1. Ga3AlPAs3 [Pmm2]: PBEsol formation energy -0.37 eV/atom
2. Au2Sn intermetallic [Fm-3m]: HSE06 calculated band gap 0.00 eV
3. Nb3Fe2Au intermetallic [P4/mmm]: HSE06 magnetic moment 0.78 μB/atom
4. cadmium oxide CdO [P3221], cell parameters taken from HgO: rev-vdW-DF2 average nearest-neighbor distance 2.316 Å, ⟨d⟩ from the Cd site to its 2 NNs 2.316 Å
5. In2Al4P3Sb3 [P3m1], under biaxial strain of -1% in the (0001) plane: SCAN0 calculated minimum vertical band gap 1.073 eV
6. RuRhCo6 intermetallic [Pmm2], under biaxial strain of -2% in the (001) plane: r2SCAN magnetic moment 1.41 μB/atom
7. vanadium carbide VC [P63/mmc], initial structure: wurtzite: r2SCAN formation energy -0.52 eV/atom; vs measured: VC (NaCl type, Fm-3m): formation enthalpy -100.9 kJ/mol
8. La2Hf2O5Se2 [I4/mmm], under biaxial strain of -0.75% in the (001) plane: PBEsol harmonic mean of the directional hole effective masses 0.523 m_e, E(ε) − E(0) 1.472 meV per atom, average in-plane stress (tensile positive) -1.647 GPa
9. strontium iron molybdenum oxide Sr2FeMoO6 [P4/mmm]: r2SCAN (remark: doubtful) formation energy -2.59 eV/atom
10. cesium thallium tantalum chloride CsTlTaCl6 [P3m1], under biaxial strain of +3% in the (0001) plane: r²SCAN-L V/N 29.7 Å³ per atom
11. AuGaSSe [P3m1]: LDA density of states within about 0.2 eV of the Fermi energy 0.712 states/eV per atom, ⟨vF⟩ 3.939 10⁵ m/s
12. RbIBr2 [R-3m], ε_[0001] = -1.2%, uniaxial: CHGNet 0.3.0+D3(BJ) (machine-learned potential) uniaxial stress (tension positive) 0.018 GPa
13. HfAu4 [I4/m]: r2SCAN formation energy -0.42 eV/atom
14. WSn3S2Se6 [P3m1]: revTPSS (remark: doubtful: it includes the strain energy of another functional's geometry) formation energy -0.34 eV/atom
15. In5GaP5As [Pmm2]: HSE06 calculated minimum vertical band gap 1.247 eV
16. gallium aluminum phosphide Ga2Al3P5 [Cm], cell parameters taken from Ga2Al3As5: HSE06 calculated band gap 2.48 eV
17. TiMo2S8 [C2/m]: r²SCAN-L density of states within about 0.4 eV of the Fermi energy 0.477 states/eV per atom
18. TiCo2Al intermetallic [P4/mmm]: v2-sregTM calculated band gap 0.00 eV
19. HgBe2SeTe2 [C222]: HSE06 formation energy -0.23 eV/atom
20. Rh3ReAs4 [Pm], +2% biaxial strain in the (001) plane, other dimensions held: vdW-DF-C09 calculated band gap 0.00 eV
21. BaLaBS4 [C2/m]: HSE06 ⟨d⟩ from the La site to its 3 NNs 2.885 Å
22. uranium silver germanide UAg2Ge2 [I4/mmm]: PBEsol calculated density 10.55 g/cm³, average nearest-neighbor distance 2.638 Å, unit cell dimension a 4.050 Å, cell length c 11.49 Å, ⟨d⟩ from the Ag site to its 4 NNs 2.620 Å
23. Sr2CaNSb [Imma]: PBEsol θD^el 345.3 K
24. Mg3Pt2Cd2 intermetallic [R-3m]: PBEsol V/N 18.7 Å³ per atom
25. Zn2OCl2 [Fddd], +1.5% uniaxial strain along [001], other dimensions held: HSE06 calculated minimum vertical band gap 3.894 eV, E(ε) − E(0) 1.396 meV per atom, uniaxial stress (tension positive) 1.976 GPa
26. Cr3Fe2Ni2 [Imm2], at 15 GPa: PBEsol (remark: doubtful) density of states within about 0.2 eV of the Fermi energy 1.164 states/eV per atom, spin polarization around the Fermi energy 7.41 %, maximum local spin moment 1.382 Bohr magnetons
27. praseodymium silver oxide PrAg7O12 [Im-3], ε_[110] = +0.75%, uniaxial: SevenNet-l3i5 (machine-learned potential) E(ε) − E(0) -1.851 meV per atom, uniaxial stress (tension positive) -1.416 GPa
28. Ta2TiSi3C6 [P3m1], under biaxial strain of +2% in the (11-20) plane: optB88-vdW (remark: doubtful: the average over energy may be far from the value at the Fermi level itself, and can even change the other way) density of states within about 0.4 eV of the Fermi energy 0.312 states/eV per atom
29. Ti3MoAlCo intermetallic [Amm2]: PBEsol density of states within about 0.4 eV of the Fermi energy 0.798 states/eV per atom, spin polarization around the Fermi energy 3.82 %, maximum local spin moment 0.462 Bohr magnetons
30. Co4PdPt [Cm], spins ferromagnetic: r2SCAN magnetic moment 1.39 μB/atom
31. tantalum niobium bismuth phosphide TaNbBi2P2 [Pm]: SevenNet-l3i5 (machine-learned potential) (remark: doubtful: it relaxed to a cell whose proportions differ from the given one's by over 8%) formation energy -0.18 eV/atom
32. MgHg5S2Te4 [P3m1]: PET-OMat-S (machine-learned potential) minimum optical phonon frequency ω_min at the Γ point (imaginary modes negative) 13.99 cm⁻¹